First-principles data

Within Boltzmann equation in r²SCAN+U, NiPtO3 (R3c, no. 161) (temperature: 300) is found to have a r2SCAN+U BTE mode-averaged phonon linewidth normalized by frequency at 300 K of 0.71 % and an off-diagonal share of the phonon thermal conductivity at 300 K in an r2SCAN+U BTE calculation of 0.51 %.

AlMoO3 (R3c) (temperature: 300) was studied in Boltzmann equation in r²SCAN+U, where its r2SCAN+U BTE mode-averaged phonon linewidth normalized by frequency at 300 K equals 1.32 % and its off-diagonal share of the phonon thermal conductivity at 300 K in an r2SCAN+U BTE calculation equals 2.44 %.

CuZnVO4 (R-3, no. 148) was studied in Boltzmann equation in r²SCAN+U, where its r2SCAN+U BTE mode-averaged phonon linewidth normalized by frequency at 300 K equals 8.67 %.

Within Boltzmann equation in r²SCAN+U, Mg3CoO4 (R-3m, no. 166) (temperature: 300) is found to have a r2SCAN+U BTE mode-averaged phonon linewidth normalized by frequency at 300 K of 1.10 % and an off-diagonal share of the phonon thermal conductivity at 300 K in an r2SCAN+U BTE calculation of 3.00 %.

Within Boltzmann equation in r²SCAN+U, Ni6PtO8 (Fm-3m) (temperature: 300) is found to have a r2SCAN+U BTE mode-averaged phonon linewidth normalized by frequency at 300 K of 1.90 % and an off-diagonal share of the phonon thermal conductivity at 300 K in an r2SCAN+U BTE calculation of 2.41 %.

Within Boltzmann equation in r²SCAN+U, CuPtO2 (Pmna) (temperature: 300) is found to have a r2SCAN+U BTE mode-averaged phonon linewidth normalized by frequency at 300 K of 0.60 % and an off-diagonal share of the phonon thermal conductivity at 300 K in an r2SCAN+U BTE calculation of 0.21 %.

BeMnO2 (I-42d, no. 122) (temperature: 300) was studied in Boltzmann equation in r²SCAN+U, where its r2SCAN+U BTE mode-averaged phonon linewidth normalized by frequency at 300 K equals 0.87 % and its off-diagonal share of the phonon thermal conductivity at 300 K in an r2SCAN+U BTE calculation equals 1.43 %.

NiPd3O4 (Pmna, no. 53) (temperature: 300) was studied in Boltzmann equation in r²SCAN+U, where its r2SCAN+U BTE mode-averaged phonon linewidth normalized by frequency at 300 K equals 0.52 % and its off-diagonal share of the phonon thermal conductivity at 300 K in an r2SCAN+U BTE calculation equals 0.95 %.

Within Boltzmann equation in r²SCAN+U, iron(III) oxyfluoride (P-6m2, no. 187) (temperature: 300, grain: 50) is found to have a r2SCAN+U BTE mode-averaged phonon linewidth normalized by frequency at 300 K of 2.38 % and an off-diagonal share of the phonon thermal conductivity at 300 K in an r2SCAN+U BTE calculation of 0.88 %.

Within Boltzmann equation in r²SCAN+U, vanadium(II) oxide (Pmmn, no. 59) (temperature: 300) is found to have a r2SCAN+U BTE mode-averaged phonon linewidth normalized by frequency at 300 K of 0.50 % and an off-diagonal share of the phonon thermal conductivity at 300 K in an r2SCAN+U BTE calculation of 0.00 %.

NiO (Fm-3m) (temperature: 300) was studied in Boltzmann equation in r²SCAN+U, where its r2SCAN+U BTE mode-averaged phonon linewidth normalized by frequency at 300 K equals 1.29 % and its off-diagonal share of the phonon thermal conductivity at 300 K in an r2SCAN+U BTE calculation equals 0.33 %.

Within Boltzmann equation in r²SCAN+U, ScMo(BO3)2 (R-3, no. 148) (temperature: 300) is found to have a r2SCAN+U BTE mode-averaged phonon linewidth normalized by frequency at 300 K of 0.73 % and an off-diagonal share of the phonon thermal conductivity at 300 K in an r2SCAN+U BTE calculation of 1.29 %.

PtVO4 (I41md, no. 109) (temperature: 300) was studied in Boltzmann equation in r²SCAN+U, where its r2SCAN+U BTE mode-averaged phonon linewidth normalized by frequency at 300 K equals 0.95 % and its off-diagonal share of the phonon thermal conductivity at 300 K in an r2SCAN+U BTE calculation equals 1.76 %.

Within Boltzmann equation in r²SCAN+U, Mg2VO3 (P-3m1, no. 164) (temperature: 300) is found to have a r2SCAN+U BTE mode-averaged phonon linewidth normalized by frequency at 300 K of 0.61 % and an off-diagonal share of the phonon thermal conductivity at 300 K in an r2SCAN+U BTE calculation of 0.81 %.

W4SiO12 (C2/c, no. 15) (temperature: 300) was studied in Boltzmann equation in r²SCAN+U, where its r2SCAN+U BTE mode-averaged phonon linewidth normalized by frequency at 300 K equals 7.12 % and its off-diagonal share of the phonon thermal conductivity at 300 K in an r2SCAN+U BTE calculation equals 53.58 %.

HgNiO2 (R-3m) (temperature: 300, grain: 50) was studied in Boltzmann equation in r²SCAN+U, where its r2SCAN+U BTE mode-averaged phonon linewidth normalized by frequency at 300 K equals 1.40 % and its off-diagonal share of the phonon thermal conductivity at 300 K in an r2SCAN+U BTE calculation equals 1.00 %.

NiSnSi2O7 (C2) (temperature: 300) was studied in Boltzmann equation in r²SCAN+U, where its r2SCAN+U BTE mode-averaged phonon linewidth normalized by frequency at 300 K equals 3.00 % and its off-diagonal share of the phonon thermal conductivity at 300 K in an r2SCAN+U BTE calculation equals 11.00 %.

Within Boltzmann equation in r²SCAN+U, 3R-copper aluminum dioxide (temperature: 300) is found to have a r2SCAN+U BTE mode-averaged phonon linewidth normalized by frequency at 300 K of 1.69 % and an off-diagonal share of the phonon thermal conductivity at 300 K in an r2SCAN+U BTE calculation of 0.28 %.

Within Boltzmann equation in r²SCAN+U, Ni2Pd3O8 (R-3m, no. 166) (temperature: 300) is found to have a r2SCAN+U BTE mode-averaged phonon linewidth normalized by frequency at 300 K of 1.66 % and an off-diagonal share of the phonon thermal conductivity at 300 K in an r2SCAN+U BTE calculation of 2.47 %.

Within Boltzmann equation in r²SCAN+U, Mg4NiO5 (R-3m, no. 166) (temperature: 300) is found to have a r2SCAN+U BTE mode-averaged phonon linewidth normalized by frequency at 300 K of 1.07 % and an off-diagonal share of the phonon thermal conductivity at 300 K in an r2SCAN+U BTE calculation of 7.36 %.

delafossite AgFeO2 (R-3m) (temperature: 300, grain: 50) was studied in Boltzmann equation in r²SCAN+U, where its r2SCAN+U BTE mode-averaged phonon linewidth normalized by frequency at 300 K equals 1.74 % and its off-diagonal share of the phonon thermal conductivity at 300 K in an r2SCAN+U BTE calculation equals 0.69 %.

MgMn(BO3)2 (R-3, no. 148) (temperature: 300) was studied in Boltzmann equation in r²SCAN+U, where its r2SCAN+U BTE mode-averaged phonon linewidth normalized by frequency at 300 K equals 0.70 % and its off-diagonal share of the phonon thermal conductivity at 300 K in an r2SCAN+U BTE calculation equals 1.00 %.